DFT results

1. bare NiSi(010) surface, indexed in Pnma with b as the shortest axis, reaction [C4H9S]* + Hf(NMe2)4 → NMe2* + [C4H9S]Hf(NMe2)3 (Hf(NMe2)4 = tetrakis(dimethylamido)hafnium) at a full inhibitor layer of butanethiol (bound by BuSH → C4H9S* + H*; 4.4 per nm²), less one molecule per cell,, 1.13 nm² surface unit cell: rev-vdW-DF2//r2SCAN+rVV10 (remark: not checked against measurements; other bonds change too; the reference layer relaxed to a lower form; the slab has a lower form) reaction energy to the adsorbed products, relative to the separated reactants -0.61 eV, reaction energy from the separated reactants to the separated products 0.38 eV
2. clean copper (100) surface, reaction [C6H5N]H* + Hf(NMe2)4 → [C6H5N]Hf(NMe2)3* + HNMe2 (Hf(NMe2)4 = tetrakis(dimethylamido)hafnium) at a full inhibitor layer of aniline (bound by aniline → C6H6N* + ½ H2; 3.9 per nm²), less one molecule per cell,, 1.01 nm² surface unit cell: r2SCAN+rVV10 (remark: not checked against measurements) energy of the transition state with respect to the separated reactants 0.24 eV, reaction barrier from the adsorbed state 1.32 eV, reaction energy to the adsorbed products, relative to the separated reactants -0.61 eV, reaction energy from the separated reactants to the separated products 0.19 eV
3. Si0.5Ge0.5(100)-2×1 surface with one hydrogen atom bonded to each end of every dimer, reaction Si-H* + SiH3Cl → Si-SiH3* + HCl, 1.22 nm² surface unit cell: HSE06-D3(BJ)//r2SCAN+rVV10 (remark: not checked against measurements; one random arrangement of the alloy) reaction energy to the adsorbed products, relative to the separated reactants 0.29 eV, reaction energy from the separated reactants to the separated products 0.43 eV, E_des of the gaseous product 0.15 eV
4. θ-TaN(0001), with a full layer of NH in the places of the next N, reaction N-H* + Hf(NMe2)4 → N-Hf(NMe2)3* + HNMe2 (Hf(NMe2)4 = tetrakis(dimethylamido)hafnium), 0.89 nm² periodic slab, gas held at 10 Pa: transition-state theory on r2SCAN+rVV10 (remark: this method missed its lab check on sticking probabilities; a structure isn't fully relaxed; crowded by its periodic images; its electronic state is in doubt) kB T² d ln k/dT for the reaction from the adsorbed state at 250 °C 0.54 eV, log₁₀ of the Arrhenius prefactor for the surface reaction starting from the adsorbed state, in s⁻¹, at 250 °C 8.5, log10 of the forward rate constant from the adsorbed state (s⁻¹) at 250 °C 3.3, log10(k_rev/s⁻¹) at 250 °C 6.8
5. a-HfO2 with a surface OH coverage of 6.7 per nm², reaction Hf(NMe2)4 → HfC8H24N4(H)* (in which the surface's O-H bond parts, with what it took from the surface in brackets; Hf(NMe2)4 = tetrakis(dimethylamido)hafnium) at a full inhibitor layer of (dimethylamino)dimethyl(3,3,3-trifluoropropyl)silane (bound by SiMe2(C2H4CF3)(NMe2) + H* → SiC5H10F3* + C2H7N; 1.7 per nm²), less one molecule per cell,, 1.19 nm² periodic slab, gas held at 10 Pa: transition-state theory on HSE06-D3(BJ)//r2SCAN+rVV10 (remark: not checked against measurements; one patch of a glass that a learned potential made; with estimated vibrations) log10 of the forward rate constant from the adsorbed state (s⁻¹) at 250 °C 8.0
6. amorphous TiO2 with an OH density of 4.1 per nm², holding the product of O-H* + MoO2Br2 → O-MoO2Br* + HBr, H2 adsorbed, 1.46 nm² periodic slab, gas held at 10 Pa: transition-state theory on rev-vdW-DF2//r2SCAN+rVV10 (remark: not checked against measurements; one patch of a glass that a learned potential made; the precursor's own reaction is doubtful) log10(θ) at adsorption-desorption equilibrium for the intact molecule, 250 °C, reactions ignored -7.4
7. amorphous Si2N2O with surface coverages of 1.7 nm⁻² for NH2, 3.4 nm⁻² for OH and 3.4 nm⁻² for NH, reaction N-H* + Hf(OtBu)4 → N-Hf(OtBu)3* + tBuOH (Hf(OtBu)4 = tetrakis(tert-butoxo)hafnium), 1.18 nm² surface unit cell: optB88-vdW//r2SCAN+rVV10 (remark: r2SCAN+rVV10 missed its lab check on barriers; a lower, reacted state exists; crowded by its periodic images; its edge-sharing tetrahedra may be unusually reactive; one patch of a glass that a learned potential made; the slab has a lower form) reaction barrier from the adsorbed state 0.66 eV
8. clean cobalt (0001) surface, H2O adsorbed on a full inhibitor layer of (dimethylamino)trimethylsilane (bound by SiMe3(NMe2) → SiC5H14N* + ½ H2; 2.0 per nm²), 1.47 nm² periodic slab, gas held at 10 Pa: transition-state theory on optB88-vdW//r2SCAN+rVV10 (remark: r2SCAN+rVV10 missed its lab check on layers' densities and losses) log10(θ) at adsorption-desorption equilibrium for the intact molecule, 250 °C, reactions ignored -6.5
9. pristine amorphous Al2O3, reaction Ru(dmbd)(CO)3 → RuC9H10O3* (in which its C bonds to the surface's O; Ru(dmbd)(CO)3 = tricarbonyl(2,3-dimethylbutadiene)ruthenium), 1.11 nm² surface unit cell: r2SCAN+rVV10 (remark: one patch of a glass that a learned potential made) q_Bader of the reacting Ru atom at the transition state 0.84 e
10. amorphous MoO3 with 4.1 × 10¹⁴ OH/cm² (model of Mo native oxide), reaction C4H12NOSi* + H* → C4H13NOSi at a full inhibitor layer of bis(dimethylamino)dimethylsilane (bound by SiMe2(NMe2)2 + H* → SiC4H12N* + C2H7N; 2.0 per nm²), 1.46 nm² surface unit cell: transition-state theory on rev-vdW-DF2//r2SCAN+rVV10 (remark: r2SCAN+rVV10 missed its lab check on layers' densities and losses; one patch of a glass that a learned potential made) log10 of the site-normalized net reaction rate in s⁻¹ at 150 °C, with competing channels neglected -4.6, log10 of the site-normalized net reaction rate in s⁻¹ at 250 °C, with competing channels neglected -1.2, log10 of the site-normalized net reaction rate in s⁻¹ at 350 °C, with competing channels neglected 1.2, log10 of the site-normalized net reaction rate in s⁻¹ at 450 °C, with competing channels neglected 2.8
11. TiN(100) (clean surface), reaction LaCp3 → C15H14La* + H* (by C-H scission, on the surface's metal atoms; LaCp3 = tris(cyclopentadienyl)lanthanum), 1.16 nm² surface unit cell: rev-vdW-DF2//r2SCAN+rVV10 (remark: r2SCAN+rVV10 missed its lab check on barriers) reaction barrier from the adsorbed state 1.22 eV, energy of the transition state with respect to the separated reactants 0.20 eV
12. fully H-covered 4H-SiC(0001) with one adatom on each top Si site, tetrakis(tert-butoxo)hafnium adsorbed, 1.56 nm² surface unit cell: rev-vdW-DF2//r2SCAN+rVV10 (remark: not checked against measurements; on the hexagonally stacked one of this polytype's two terraces) energy of molecular adsorption, with negative values meaning bound -0.66 eV
13. clean tungsten (110) surface, reaction MoCp2H2 → MoH(C5H5)2* + H* (MoCp2H2 = bis(cyclopentadienyl)dihydridomolybdenum) at a full inhibitor layer of butanethiol (bound by BuSH → C4H9S* + ½ H2; 6.1 per nm²), less one molecule per cell,, 1.48 nm² periodic slab, gas held at 10 Pa: transition-state theory on rev-vdW-DF2//r2SCAN+rVV10 (remark: not checked against measurements; assumes that the H is carried off; from a constrained structure, not a true saddle; other bonds change too; the inhibitors move aside, over an unknown barrier; the reference layer relaxed to a lower form; the top may be a constrained point on the way into the layer; with estimated vibrations) log10 of the site-normalized net reaction rate in s⁻¹ at 150 °C, with competing channels neglected -21.1, log10 of the site-normalized net reaction rate in s⁻¹ at 250 °C, with competing channels neglected -17.3, log10 of the site-normalized net reaction rate in s⁻¹ at 350 °C, with competing channels neglected -14.7
14. amorphous Ta2O5 with 4.7 OH per nm², carrying the product of O-H* + Ru(acac)2(CO)2 → O-Ru(acac)(CO)2* + Hacac, H2 adsorbed, 1.27 nm² cell, gas at 10 Pa: transition-state theory on rev-vdW-DF2//r2SCAN+rVV10 (remark: not checked against measurements; one patch of a glass that a learned potential made; the precursor's own reaction is doubtful; the reference surface relaxed to a lower form; the slab has a lower form) log10(θ) at adsorption-desorption equilibrium for the intact molecule, 250 °C, reactions ignored -7.3
15. α-cristobalite SiO2(101) with 4.9 single silanols per nm², reaction O-H* + Ru(tmm)(CO)3 → O-Ru(CO)3(tmm·H)* (Ru(tmm)(CO)3 = tricarbonyl(trimethylenemethane)ruthenium), 1.63 nm² cell, gas at 10 Pa: transition-state theory on rev-vdW-DF2//r2SCAN+rVV10 (remark: this method missed its lab check on sticking probabilities; the product can fall back, so it assumes a further step that takes 1 s; the saddle may be that of another motion) log10 of the site-normalized net reaction rate in s⁻¹ at 150 °C, with competing channels neglected -9.2, log10 of the site-normalized net reaction rate in s⁻¹ at 250 °C, with competing channels neglected -9.9, log10 of the site-normalized net reaction rate in s⁻¹ at 350 °C, with competing channels neglected -10.6, log10 of the site-normalized net reaction rate in s⁻¹ at 450 °C, with competing channels neglected -11.0
16. hydroxylated monoclinic ZrO2(-111), with 4.5 bridging OH per nm², carrying the product of O-H* + Mo(NMe2)4 → O-Mo(NMe2)3* + HNMe2, reaction Mo(NMe2)3* + H2 → MoH(NMe2)2* + HNMe2 (with further changes of bonds), 1.33 nm² surface unit cell: r2SCAN+rVV10 (remark: not checked against measurements; a structure isn't fully relaxed; other bonds change too; the precursor's own reaction is doubtful) E_des of the gaseous product 0.70 eV